Simulation summary

formula & space group & system & functional & on-state drain current per unit width of the ring's n-type FET [μA/μm] & I_on,p (ring oscillator) [μA/μm] \\
\hline
Pb₂Se₅ & C2 & level: amset-hse06, length: 12, thickness: 3, oxide: 0.7, gates: 2, supply: 0.6, off: -8 & DEVSIM on a coarser mesh, from AMSET on HSE06's bands & 537 & 628 \\
Pb₂Se₁₁ & P1 & level: amset-hse06, length: 12, thickness: 3, oxide: 0.7, gates: 2, supply: 0.6, off: -8 & DEVSIM on a coarser mesh, from AMSET on HSE06's bands & 819 & 674 \\